Simulation summary

Calculations on an In atom (bonded to 5 O; 3.71 Å from the defect) at an O vacancy with one H 3.9 Å away (charge -1; as H on metal; the missing O was bonded to 2 In and 1 Zn; the metals nearest to the vacant site are Ga at 1.1 Å, Zn at 1.8 Å, Zn at 2.0 Å, In at 3.3 Å and Zn at 3.4 Å) in amorphous mixed oxide of indium, gallium and zinc in the atomic proportions 3:1:1 with LAK on r2SCAN geometries (remark: such values missed their lab check, which had only other elements; a learned potential made the glass; it may ionize in a larger cell; metals trap two of the electrons, and in HSE06 such forms are almost never as stable as charge +1) yield a ¹¹⁵In NMR quadrupolar coupling parameter C_Q of -335 MHz.
With r2SCAN+rVV10, we obtain for the P21/c monoclinic phase of HfO<sub>2</sub> with Sc dopants on 6.25% of cation sites and Mo co-dopants on 3.12% (stress-free, one quasi-random Hf29Sc2MoO64 cell) (remark: not checked against measurements) an energy relative to the polar orthorhombic Pca2_1 phase of -43.0 meV per formula unit.
With harmonic transition-state theory on r2SCAN+rVV10//rev-vdW-DF2, we obtain for the reaction CH3N(CH3)CHCH* → CH3N(CH2)CHCH* + H* on Co/Si-terminated CoSi2(110) (remark: the same calculation in rev-vdW-DF2 missed its lab check on barriers) a log10(k<sub>f</sub>/s⁻¹) at 200 °C of 3.6, a log10(k<sub>f</sub>/s⁻¹) at 300 °C of 5.1, a log10(k<sub>f</sub>/s⁻¹) at 400 °C of 6.2 and a log10 of the reverse reaction rate per site in s⁻¹ at unit coverages and 300 °C of 5.5.
With DD-PBE0 on HSE06 geometries, we obtain for Ti<sub>Hf</sub>-Al<sub>Hf</sub> in ZrHfO<sub>4</sub> (#7) (polar orthorhombic phase, Hf and Zr in alternate (001) planes, charge -2, spin 1/2, about C1 symmetry, nucleus: Al with 6 O at 1.89 to 2.10 Å, part of the defect, 3.61 Å from the atom with the most spin) a ²⁷Al nuclear quadrupole coupling constant (NQCC) of -6.32 MHz and an atomic spin population (Voronoi partitioning) of 0.000 electrons.
Calculations on a near-interface V_N–H defect in the HfO<sub>2</sub>/GaN(0001) stack (1.5 Å into the GaN from interface 1, the Ga face, (0001), of GaN against HfO2) with HSE06 (remark: one site in one model; its depth differs with its charge; this method missed its lab check) yield a 69Ga isotropic hyperfine interaction at the main spin-bearing atom, charge state -1 of 1037.4 MHz.
With B3LYP-D4/C-PCM, we obtain for TS2 for Sc–O cleavage in Sc(OH)F(H<sub>2</sub>O)-OSc(OH)<sub>2</sub>(H<sub>2</sub>O) (Sc<sub>2</sub>O<sub>3</sub> cluster model) by HF + H<sub>3</sub>O⁺ in water (3 further explicit waters, etchant at 1 mol/L, its parts already together, a path on which the metal first binds the new group; at this point: Sc-O breaks) an imaginary frequency magnitude of 94 1/cm.
With RPBE, we obtain for a single Ni atom adsorbed at a close-packed step of W(110) (remark: the same calculation in r2SCAN+rVV10 missed its lab check on metal adatoms) an adsorption energy of the adatom attached to the step from the lower terrace, free-atom reference (negative = bound) of -4.637 eV.
Calculations on Mg<sub>Si</sub>-Hf<sub>Si</sub> in β-Si<sub>3</sub>N<sub>4</sub> (net spin 0 μB at charge 0 and 1 μB at charge -1) with HSE06 (remark: such energies were too low in their lab check) yield a vertical optical emission energy, conduction band to defect, charge 0 before capture of 1.40 eV and a vertical photoionisation energy for hole release from charge state 0 of 4.37 eV.
With PBEsol on HSE06 geometries, we obtain for Te<sub>Si</sub>-Sn<sub>Si</sub> in diamond cubic Si (charge +1, spin 1/2, about C3v symmetry, nucleus: Si with 4 Si at 2.35 to 2.36 Å, 3.62 Å from the atom with the most spin, mean of 6 alike) (remark: probably depends on the cell's size; the isotropic part lacks core polarization) a Fermi-contact hyperfine coupling a for silicon-29 of -7.74 MHz and an axial component b of the ²⁹Si hyperfine tensor (A∥ = a + 2b) of -0.34 MHz.
Calculations on a C atom (bonded to H, 2 C and Pt; one of 4 alike) of intact adsorbed Pt(MeCp)Me3 on bare, unpassivated (-111) surface of the monoclinic polymorph of HfO<sub>2</sub> (coverage 0.76 per nm²) with r2SCAN+rVV10 yield a length of the C–H bond of 1.08 Å, a shortest C–C bond of 1.42 Å, a max. C-C bond distance of 1.44 Å, a length of the C–Pt bond of 2.30 Å and a height relative to the topmost heavy atom of the surface before adsorption of 4.8 Å.
With r2SCAN on HSE06 geometries, we obtain for F on O's site next to P on Si's site in ZrSiO4 (I41/amd) (charge +1, spin 1/2, about Cs symmetry, nucleus: O with 1 Si at 1.64 Å and 2 Zr at 2.15 to 2.29 Å, 2.79 Å from the atom with the most spin, mean of 2 alike) (remark: this charge is never the stable one; in a test radical the isotropic part was over 25% off the all-electron value) an isotropic part of the ¹⁷O hyperfine tensor of -24.1 MHz and an anisotropic ¹⁷O hyperfine coupling constant b (A∥ = a + 2b) of -8.21 MHz.
With LAK on r2SCAN geometries, we obtain for InAlP<sub>2</sub>:C (P-4m2, [C] = 3.4×10²⁰ cm⁻³, 3.12% of In sites) (ordered alloy, periodic array of neutral dopants, at the undoped r2SCAN lattice, site symmetry m, no spin-orbit coupling) (remark: not checked against measurements; another form is close in energy, and other methods may prefer it) a dopant-induced shift of the lowest split conduction-band-edge level in the minority spin channel of 0.005 eV, a minority-spin CB edge spectral weight in the lowest split component of 50 %, a change in energy with doping of the next-to-lowest level split from the bottom of the conduction band, for minority spin of 0.111 eV and a spectral weight of the 2nd-lowest sublevel of the split CB edge for minority spin of 30 %.
Calculations on layered hexagonal (held flat) ZnO with Be on 25% of the cation sites (clamped to the wurtzite phase's (0001) plane at +2% biaxial strain, one quasi-random Zn36Be12O48 cell) with r2SCAN+rVV10 yield a Zn effective coordination number of 3.6, a mean interatomic distance from Zn to its bonded neighbors of 1.939 Å, a Be effective coordination number of 3.0, a mean interatomic distance from Be to its bonded neighbors of 1.590 Å, an O effective coordination number of 2.7 and a mean interatomic distance from O to its bonded neighbors of 1.767 Å.
Calculations on the band of the C-O stretch of O bonded to C and Hf (mixed with the Hf-O stretch of O bonded to C and Hf; one mode per cell) at the reacting site after the step O-HfCl3* + tBuOH → O-HfCl2(OtBu)* + HCl (earlier: HfCl4 binds at O-H and loses Cl as HCl) on α-cristobalite SiO<sub>2</sub>(101) slab bearing 4.9 single silanols (≡Si-OH) per square nanometer of surface (1.6 nm² cell) with r2SCAN+rVV10 (remark: such values missed their lab check in r2SCAN+rVV10; the product may have lower forms) yield a wave number (harmonic) of 941 1/cm and a harmonic frequency with H replaced by D of 895 1/cm.
With RPBE//rev-vdW-DF2, we obtain for Si<sub>3</sub>H<sub>8</sub>* → SiH<sub>3</sub>SiHSiH<sub>3</sub>* + H* on Ni/Si-terminated NiSi(111) with 1.7 preadsorbed CH<sub>2</sub>CHCH<sub>2</sub> per nm² (1.16 nm² cell) (remark: getting through the layer probably has a higher barrier; the reactant is unbound in this method, so this means little) a barrier height from the adsorbed reactant to the transition state of 0.33 eV.
With RPBE//rev-vdW-DF2, we obtain for the reaction Ru(acac)2(CO)2* → Ru(acac)(CO)2* + acac* on Ru(10-15) (acac: acetylacetonate) (remark: this method puts whole depositions too far uphill) an energy change of the surface reaction, each species adsorbed on its own of -2.48 eV.
With r2SCAN+rVV10, we obtain for a tetragonal P42/nmc HfO<sub>2</sub> (100) film sandwiched between Pt(110) electrodes under short-circuit conditions (8 cation planes thick, clamped to the polar phase's lattice, pseudocubic indices, fourfold axis in the plane along the polar phase's long axis, fcc Pt strained to fit the film, abrupt single-domain model, at the wider of its two interfaces) (remark: not checked against measurements; the electrode is strained by up to 6.2%; the film didn't stay uniform, so its phase and any polarization are only the starting ones; an electrode reconstructed; the film reconstructed here) a d<sub>int</sub> (last cation plane of the film to first plane of the electrode) of 2.67 Å, a buckling of the first electrode layer of 0.76 Å, a Bader charge per unit area of the electrode half nearer the interface of -0.33 e/nm², a mean QTAIM charge of the outermost O atoms in the film of -1.17 e and a max. height of film O above the film's terminating cation layer of 1.00 Å.
With DD-r2SCAN, we obtain for La<sub>Zr</sub>-C<sub>O</sub> in monoclinic ZrO<sub>2</sub> (#14) (in its lowest form at each charge) (remark: not checked against measurements) an Ω<sub>rel</sub> at q = 0 of 19.0 Å^3.
With r2SCAN, we obtain for In at the Mo(110)/TiN(111) coincidence interface with N-terminated TiN (one solute atom per 0.98 nm², matched at 14:13 surface cells, rotated by 0.8°, TiN strained by 0.2% and -2.7%) (remark: not checked against measurements; an idealized interface, with no sites tried inside the TiN) a segregation energy at the most stable site, relative to a substitutional site in bulk Mo (negative = favorable segregation) of -0.42 eV.
With PBEsol, we obtain for a pair made of a monovacancy and substitutional vanadium in bcc Ta (in the lowest form on its migration path) a site-projected magnetic moment at the solute, μ<sub>solute</sub> of 0.0 Bohr magnetons and a defect-induced magnetic moment change ΔM of 0.0 Bohr magnetons.
With PBEsol, we obtain for the band of the antisymmetric Hf-N stretch of N bonded to two C and Hf (mixed with the torsion of CH3 bonded to N; skeletal bend at N bonded to two C and Hf; 2 modes per cell) at the reacting site after the step C-H* + Hf(NMe2)4 → C-Hf(NMe2)3* + HNMe2 on diamond(111), with one H on each top C atom (0.9 nm² cell) (remark: not checked against measurements; the product may have lower forms; less sure, as it couples to atoms that were held) an IR band intensity per simulation cell (electric field along the surface normal) of 0.0 km/mol.
Calculations on the surface reaction SiH<sub>3</sub>CH<sub>3</sub>(ad) → CH<sub>3</sub>(ad) + SiH<sub>3</sub>(ad) on Si-terminated MoSi<sub>2</sub>(10-11) (hexagonal phase) with RPBE//rev-vdW-DF2 yield a transition-state energy referenced to the vapor-phase reactant of 2.08 eV.
With r2SCAN, we obtain for C bound to the Ti vacancy in TiN (#225) (C next to 1 N, host N displaced off the lattice sites) a closest C-N contact of 1.30 Å, an off-center displacement of C from the vacancy at the nearest ideal N site of 0.34 Å and a shortest C–V_Ti distance of 2.5 Å.
Calculations on Nd-doped m-ZrO<sub>2</sub> (P21/c), 6.25 cat% Nd, with 1.56% compensating O vacancies (clamped to the polar phase's (001) plane at +2% biaxial strain, in its own lowest orientation, one quasi-random Zr30Nd2O63 cell) with r2SCAN (remark: not checked against measurements) yield an energy referenced to the polar Pca21 film of -55.7 meV per formula unit.
With transition-state theory on HSE06-D3(BJ)//r2SCAN+rVV10, we obtain for the ligand transfer F* + SiCl4 → Cl* + SiFCl3, which hands Cl to a top In atom (originally bonded to 6 F; already with 2 Cl in place of as many F) on InF<sub>3</sub> (01-12) surface (1.17 nm² cell) (remark: r2SCAN+rVV10 missed its lab check on barriers; a higher saddle may lie on the way; the saddle covers only a later part of the step) a log10 of the rate of passing over the activation barrier in s⁻¹ per available site, gas reactant at 1 Torr, 150 °C of -10.9, a log10 of the rate of passing over the activation barrier in s⁻¹ per available site, gas reactant at 1 Torr, 250 °C of -8.6, a log10 of the rate of passing over the activation barrier in s⁻¹ per available site, gas reactant at 1 Torr, 350 °C of -7.0, a log10(k/s⁻¹) from the adsorbed state at 150 °C of -4.7, a log10(k/s⁻¹) from the adsorbed state at 250 °C of -1.3 and a log10(k/s⁻¹) from the adsorbed state at 350 °C of 0.9.
Calculations on the product complex of the gas-phase protolysis TaCp(CO)4 + PH3 → Ta(PH2)(CO)4 + CpH (singlet) with r2SCAN-D4//ωB97X-D3(BJ) (remark: not checked against measurements) yield a H − H(separated reactants) at 298 K of 89.6 kJ/mol.
With collision-limit rate theory on ωB97M-V//ωB97X-D3(BJ), we obtain for the gas-phase ligand exchange Si(OCH3)4 + AlCl3 → SiCl(OCH3)3 + Al(CH3O)Cl2 (remark: not checked against measurements; no saddle was found, and the real rate may be far lower; the pair may be trapped as a complex) a base-10 logarithm of an upper bound on the probability of reaction per collision (100 °C, high-pressure limit) of -2.6, a base-10 logarithm of an upper bound on the probability of reaction per collision (200 °C, high-pressure limit) of -1.8, a base-10 logarithm of an upper bound on the probability of reaction per collision (300 °C, high-pressure limit) of -1.3 and a base-10 logarithm of an upper bound on the probability of reaction per collision (400 °C, high-pressure limit) of -1.0.
Calculations on the gas-phase reaction MoOF4 + SiCl(OSiH3)3 → MoOClF3 + SiF(OSiH3)3 (second reactant: a molecular model of a chloride; surface modeled: silica) with transition-state theory with Eckart tunneling on PBE0-D3(BJ)//ωB97X-D3(BJ) (remark: not checked against measurements) yield a log10 k at 100 °C (high-pressure limit, k in cm³ molecule⁻¹ s⁻¹) of -25.4, a log10 k at 200 °C (high-pressure limit, k in cm³ molecule⁻¹ s⁻¹) of -23.4, a log10 k at 300 °C (high-pressure limit, k in cm³ molecule⁻¹ s⁻¹) of -22.1 and a log10 k at 400 °C (high-pressure limit, k in cm³ molecule⁻¹ s⁻¹) of -21.1.
With r2SCAN+rVV10, we obtain for the reaction PH2C(CH3)3(g) → PHC(CH3)3* + H* (dissociative adsorption; PHC(CH3)3 goes to the In atom and H to the P atom) at two top atoms that face each other across a trough (bare In and bare P) on clean InP(110) surface (1.47 nm² cell) an outward dipole moment of the cell at the transition state relative to the unreacted surface of 0.35 e Å and a Δμ (outward, per cell), adsorbed products minus pre-step surface of 0.16 e Å.
Calculations on the reaction Al(CH3)3* → Al(CH3)2* + CH3* on Rh(111) precovered with 6.0 Cl per nm² (1.01 nm² cell) with harmonic transition-state theory on optB88-vdW//rev-vdW-DF2 (remark: the same calculation in rev-vdW-DF2 missed its lab check on clean surfaces' barriers; the layer rearranges into a higher form than its reference, and a lower one may exist; any barrier to entering the layer is left out; may be too fast, as any rise to the separated fragments isn't counted) yield a log₁₀ of the reaction probability per gas-surface collision at 300 °C, without blocking by the layer of 0.0.
Calculations on an F atom (bonded to Ta, and to Mo of the surface; one of 3 alike) of intact adsorbed TaF5 on bare Mo(110) (coverage 0.89 per nm²) with r2SCAN+rVV10 (remark: partly dissociated, with a bond stretched by over 18%) yield a length of the F–Ta bond of 1.98 Å, an interatomic distance of the F-Mo bond (adsorbate to substrate) of 2.25 Å and a height relative to the topmost heavy atom of the surface before adsorption of 2.3 Å.
Calculations on an O atom (bonded to 3 In and 1 Ga; 3.28 Å from the defect) at an O vacancy holding one H (charge -1; as H on metal; the missing O was bonded to 2 In, 1 Ga and 1 Zn; nearest metals In at 1.7 Å, Ga at 1.8 Å, Zn at 2.3 Å, In at 2.5 Å and Zn at 3.8 Å) in amorphous mixed oxide of indium, gallium and zinc in the atomic proportions 4:1:1 with LAK on r2SCAN geometries (remark: such values missed their lab check; a learned potential made the glass; metals trap two of the electrons, and in HSE06 such forms are almost never as stable as charge +1) yield a C_Q (e²qQ/h) of ¹⁷O of 2.62 MHz.